Computed values

formula	system	theory	remark	¹⁷O quadrupolar coupling constant C_Q [MHz]
low-density a-InGaZnO₄ model with ρ = 4.75 g·cm⁻³	O atom (bonded to 1 In and 3 Zn at 1.90 to 2.27 Å), defect-free quenched configuration #5	HSE06 on r2SCAN geometries	such values missed their lab check; a learned potential made the glass	-1.25